First-principles data

At the r2SCAN level, LuMg2Ni (space group Cmcm, #63) shows a net magnetic moment μ of 0.0 Bohr magnetons per atom.

According to r2SCAN+rVV10, CaGeAs (space group P2_1/m, #11) has an average volume per atom of 24 Å3/atom.

According to DD-r2SCANH with spin-orbit coupling, La3AsSe3 (space group R3c, #161) has a lowest direct band-to-band transition energy minus band gap in DD-r2SCANH of 0.00 eV.

At the r2SCAN+rVV10 level, K3SbO (space group P3m1, #156) shows a net magnetic moment μ of 0.0 Bohr magnetons per atom.

At the r2SCAN level, ZrGa2Al (space group P4/mmm, #123) shows a net magnetic moment μ of 0.0 Bohr magnetons per atom.

According to r2SCAN, the (111) surface of NiPt5GaAl (space group P4/mmm) has an E_vac − EF of 4.9 eV.

According to r2SCAN+rVV10, NaAlSnP2 (space group P3m1, #156) has an average volume per atom of 25 Å3/atom.

According to r2SCAN, Ca6CrRuN6 (space group R3, #146) has a computed band gap of 0.0 eV.

At the HSE06 level, Na4MgMoN4 (space group I222, #23) shows a computed direct band gap of 3.18 eV and a computed Eg^SOC of 3.01 eV.

At the r2SCAN level, ZnSc3InGa4TiO15 (space group P2_1, #4) shows a high-frequency dielectric constant of 4.41, a lowest optical phonon frequency ω_opt(Γ) of 89 cm⁻¹ and a highest zone-centre vibrational frequency including the LO shift of 732 cm⁻¹.

According to r2SCAN, the (0001) surface of PbO2 (space group P-3m1, #164) has an E_surf of 0.0 J/m2.

According to HSE06, tetragonal NaTaO3 has a computed band gap of 3.8 eV. Experiment gives NaTaO3 (perovskite, Pnma) a band gap of 3.96 eV.

At the r2SCAN+U level, K3MoO5 (space group P21/c) shows a formation energy from the elements of -1.9 eV atom⁻¹.

According to HSE06, Al24Ge5TcO48 (space group P2/m) has a computed band gap of 3.0 eV.

At the r2SCAN+D4 level, Sb2Te3 (space group Pmma, #51) shows a ρ of 6.16 g/cm^3 and a DOS(EF) of 0.168 per eV per atom. Experiment gives Sb2Te3 (R-3m) a density of 6.5 g/cm³ (300 K).

At the r2SCAN+U, at the ground state's structure level, LaLuO3 (space group Ibca, #73) shows an estimated energy separation from the Ce³⁺ 5d state to the conduction band minimum of 0.28 eV.

According to r2SCAN+rVV10, Al2SeS2 (space group Cc, #9) has an average volume per atom of 22 Å3/atom.

According to SCAN, CrO(PO4) (space group P4/n) has a ρ of 3.44 g/cm^3.

According to r2SCAN, NdThGeTaO8 (space group I-4, #82) has a high-frequency dielectric constant of 4.21, a lowest optical phonon frequency ω_opt(Γ) of 69 cm⁻¹ and a highest zone-centre vibrational frequency including the LO shift of 836 cm⁻¹.

According to r2SCAN, the (112) surface of Tm3Pt3Ga8 (space group Immm, #71) has an E_surf of 1.3 J/m2.

According to r2SCAN+rVV10, GdSI (space group Pmmn, #59) has a r²SCAN fraction of the positive part of CTE(300 K) compensated by modes with γi < 0 of 1 %, a lowest principal thermal expansivity at 300 K from r²SCAN of 0.2 ppm/°C and a largest principal value of the r²SCAN thermal expansion tensor at 300 K of 55.1 ppm/°C.

At the RPA, on RPBE's structures level, the (001) surface of Li2ThGe2 (space group I4/mmm, #139) (sites: 1) shows a nitrogen adsorption energy in the random phase approximation of -0.90 eV.

At the r2SCAN level, CuNi14CoTh16N32 (space group I4, #79) shows a B0 of 186 GPa.

According to HSE06, BaSnF6 (space group R-3, #148) has a computed direct band gap of 7.89 eV.

According to r2SCAN, TcFe2Co (space group Fm-3m, #225) has an average volume per atom of 12 Å3/atom.

According to r2SCAN, Ti5Ge4 (space group P4_12_12, #92) has a formation energy from the elements of -0.7 eV atom⁻¹.

According to HSE06, La2Y2O5Se (space group P-3m1, #164) has a computed band gap of 3.4 eV.

According to r2SCAN, Ti4Co4SnSb3H (space group Cm, #8) has a formation energy from the elements of -0.5 eV atom⁻¹.

According to r2SCAN+rVV10, the (001) surface of IrOsSbTeS2 (space group Pca2_1, #29) (remark: may be polar) has an E_surf of 1.5 J/m2.

According to r2SCAN, Ca3Ni2GeSi3O15 (space group P-1) has an average volume per atom of 11 Å3/atom.

At the RPBE level, the (001) surface of Ce4FeCo3Si4 (space group P-42m, #111) (remark: on (001), next to Ce and Si) shows an Ea(N2(g) dissociative adsorption, RPBE) of 0.13 eV, a dissociation barrier of adsorbed N2 (RPBE) of 0.74 eV, an ETS for N2 dissociation in RPBE of 0.13 eV and a RPBE dissociative adsorption energy of N2 (adjacent fragments) of -2.23 eV.

According to r2SCAN, the (111) surface of Ta5B6 (space group Cmmm, #65) has an E_vac − EF of 4.3 eV.